{"compound": "ZrTiTa2N4", "space_group": "Pmm2", "method": "PET-OMAD-S (machine-learned potential)", "bulk modulus [GPa]": 275}